DFT results

SrRuIrSi2 in I-4m2, (100) surface, 8.3 Å film / r²SCAN / WF 4.01 eV
Zn$_{5}$Pt$_{6}$Zr(010) in Cmmm, no. 65, 6.0 Å film / r²SCAN+SOC / WF 4.73 eV
Al$_{3}$AuY$_{4}$(110) in P4/mmm, no. 123, 12.6 Å film / GGA-PBEsol / WF 3.58 eV
CuAg$_{2}$SbTe$_{4}$(100) in I$\bar{4}$2m, no. 121, 15.5 Å film / optPBE-vdW / WF 5.01 eV